Computed values

r²SCAN predicts that a SnGa3Pt2Ca2(0 0 1) slab (Cm) (top layer Ga, then Pt and, on the other side, top layer Sn, then CaPt) has a γ_avg of 1.03 J/m^2 and an azimuthally averaged mean surface stress (tensile > 0) of 0.7 N/m.

r²SCAN+rVV10 gives a Bi2Ge3Te6(01-15) slab (R3m) (top layer a half layer of Ge, then Ge, Te, Te, Bi and Te and, on the other side, top layer a half layer of Ge, then Te, Te, Bi and Ge) a γ_avg of 0.45 J/m^2 and an azimuthally averaged mean surface stress (tensile > 0) of 0.4 N/m.

r²SCAN+rVV10 predicts that a BiIn2(10-10) slab (P63/mmc) (top layer 2 In, then InBi and, on the other side, top layer InBi, then InBi) has a γ_avg of 0.49 J/m^2 and an azimuthally averaged mean surface stress (tensile > 0) of 0.2 N/m.

r²SCAN predicts that a NiSbTe(0 0 1) slab (Pmn21) (top layer Sb, then Ni and, on the other side, top layer Te, then Ni) has a γ_avg of 0.50 J/m^2 and an azimuthally averaged mean surface stress (tensile > 0) of 1.9 N/m.

r²SCAN gives an In3Ir2TiHf2(0 3 1) slab (Amm2) (top layer Ir, then Ir and Hf and, on the other side, top layer 2 In, then In) a γ_avg of 1.71 J/m^2 and an azimuthally averaged mean surface stress (tensile > 0) of 2.2 N/m.

r²SCAN gives the (100) surface of Ga8As7N (F-43m) (ending in half a plane of Ga over 2 Ga and As3N and, on the other side, ending in half a plane of Ga over 4 As) a γ_avg of 0.97 J/m^2 and an azimuthally averaged mean surface stress (tensile > 0) of 0.1 N/m.

r²SCAN predicts that an Os3Eu2B5(0 0 1) slab (C2) (top layer a half layer of Eu, then B) has a γ_avg of 2.02 J/m^2 and an azimuthally averaged mean surface stress (tensile > 0) of 1.6 N/m.

r²SCAN gives the (101) surface of TbCu4Al8 (I4/mmm) (ending in half a plane of Al over Al and Cu2Al2 and, on the other side, ending in half a plane of Al over TbCu2Al2) a γ_avg of 1.29 J/m^2 and an azimuthally averaged mean surface stress (tensile > 0) of 1.8 N/m.

r²SCAN gives a MgAgO2(1 1 0) slab (Cmmm) (top layer O, then AgMg) a γ_avg of 1.06 J/m^2 and an azimuthally averaged mean surface stress (tensile > 0) of -0.2 N/m.

r²SCAN predicts that a Sr5Si3(1 0 1) slab (I4/mcm) (top layer Sr, then Sr and Si and, on the other side, top layer Sr, then Si, Sr, Si, Sr and Si) has a γ_avg of 0.75 J/m^2 and an azimuthally averaged mean surface stress (tensile > 0) of 0.5 N/m.

r²SCAN gives the (10-10) surface of Ca2Ni12P7 (P-6) (ending in NiP over Ni and, on the other side, ending in Ni over P and Ca) a γ_avg of 1.16 J/m^2 and an azimuthally averaged mean surface stress (tensile > 0) of 0.9 N/m.

r²SCAN+rVV10 predicts that a Tm2BaS4(1 0 1) slab (Pnma) (top layer S, then Tm and, on the other side, top layer S, then S, Tm, S and S) has a γ_avg of 0.93 J/m^2, an E − E_VBM of occupied surface states of 0.30 eV and an azimuthally averaged mean surface stress (tensile > 0) of 0.4 N/m.

r²SCAN gives the (001) surface of Ti3SiN (Cmcm) (ending in TiSi over Ti and, on the other side, ending in Ti over N) a γ_avg of 2.45 J/m^2 and an azimuthally averaged mean surface stress (tensile > 0) of 3.1 N/m.

r²SCAN gives the (110) surface of Sc5Rh4Si10 (P4/mbm) (ending in 2 Si over 2 Sc and, on the other side, ending in ScSi4 over 2 Rh) a γ_avg of 1.64 J/m^2 and an azimuthally averaged mean surface stress (tensile > 0) of 2.7 N/m.

r²SCAN+rVV10 predicts that a Bi2In5Te(0 1 0) slab (Cm) (top layer In2Bi2, then In3Te and, on the other side, top layer In3Te, then In2Bi2) has a γ_avg of 0.45 J/m^2 and an azimuthally averaged mean surface stress (tensile > 0) of 0.5 N/m.

r²SCAN gives a HfCuYS4(1 1 0) slab (Imma) (top layer a half layer of Cu, then YHfS4) a γ_avg of 0.53 J/m^2 and an azimuthally averaged mean surface stress (tensile > 0) of -0.1 N/m.

r²SCAN+rVV10 gives a Bi2GaLa7N2(1 0 1) slab (I4/mmm) (top layer Bi, then La and, on the other side, top layer La, then LaN, La and LaN) a γ_avg of 0.97 J/m^2 and an azimuthally averaged mean surface stress (tensile > 0) of 1.2 N/m.

r²SCAN predicts that the (101) surface of ScMg2Rh (I4/mmm) (ending in Sc over Rh and, on the other side, ending in Mg over Sc) has a γ_avg of 1.34 J/m^2 and an azimuthally averaged mean surface stress (tensile > 0) of 0.7 N/m.

r²SCAN predicts that an Al12FeMn(1 0 0) slab (Amm2) (top layer 2 Al, then Al and MnAl2 and, on the other side, top layer Al, then FeAl2) has a γ_avg of 1.46 J/m^2 and an azimuthally averaged mean surface stress (tensile > 0) of 1.7 N/m.

r²SCAN+rVV10 predicts that an antiperovskite AuK3O(2 1 0) slab (top layer KAu, then K2O and, on the other side, top layer K2O, then KAu) has a γ_avg of 0.43 J/m^2, an E − E_VBM of occupied surface states of 0.33 eV and an azimuthally averaged mean surface stress (tensile > 0) of 0.3 N/m.

r²SCAN predicts that a GaMnV6(1 1 1) slab (Pm-3) (top layer Ga, then 3 V and, on the other side, top layer 3 V, then Mn) has a γ_avg of 2.81 J/m^2 and an azimuthally averaged mean surface stress (tensile > 0) of 1.6 N/m.

r²SCAN predicts that a Co3YB2(11-20) slab (P6/mmm) (top layer 2 Co, then YCoB2 and, on the other side, top layer YCoB2, then 2 Co) has a γ_avg of 2.84 J/m^2 and an azimuthally averaged mean surface stress (tensile > 0) of -1.8 N/m.

r²SCAN gives the (010) surface of GeV2O6 (P-1) (ending in O over O and V and, on the other side, ending in O over Ge) a γ_avg of 0.53 J/m^2 and an azimuthally averaged mean surface stress (tensile > 0) of -1.5 N/m.

r²SCAN+rVV10 gives the (110) surface of Ag2SnSe3 (Imm2) (ending in half a plane of Ag over Se and Ag and, on the other side, ending in half a plane of Ag over Se and Sn) a γ_avg of 0.50 J/m^2 and an azimuthally averaged mean surface stress (tensile > 0) of 0.3 N/m.